DFT results

- AlN, complex formed by zinc substituting for aluminum and titanium substituting for aluminum, charge +1, spin 1/2, about Cs symmetry, nucleus: Zn with 4 N at 1.95 to 2.21 Å, part of the defect, 2.21 Å from the atom with the most spin: hybrid DFT (HSE06) (remark: the isotropic part lacks core polarization) smallest-magnitude principal value of the ⁶⁷Zn hyperfine tensor -39.7 MHz, ⁶⁷Zn principal hyperfine coupling constant (intermediate in magnitude) -63.7 MHz, largest-magnitude principal value of the ⁶⁷Zn hyperfine tensor -68.6 MHz